Ge3 Ni2 Si1 Ti1 V1 [#12]
functional: N12
remark: doubtful: it includes the strain energy of another functional's geometry
formation energy: -0.47 eV per atom

intermetallic Ta12SnAu3 [#202]
functional: SG4
formation energy: -0.08 eV per atom

cesium rubidium thallium chloride (CsRb3Tl2Cl10) [#25]
functional: PET-MAD-S 1.6 (machine-learned potential)
formation energy: -1.61 eV per atom

Ge2 O3 Se1 [#4]
functional: LAK
remark: doubtful: it includes the strain energy of another functional's geometry
formation energy: -1.34 eV per atom

intermetallic TaRh3 [#194]
functional: PBEsol
formation energy: -0.60 eV per atom

intermetallic SrPdAl3 [#107]
functional: mBEEF
remark: doubtful: it includes the strain energy of another functional's geometry
formation energy: -0.61 eV per atom

As1 Ga4 In2 P5 [#156]
functional: HSE06
formation energy: -0.41 eV per atom

magnesium hafnium antimonide (MgHfSb) [#129]
functional: PBEsol
formation energy: -0.47 eV per atom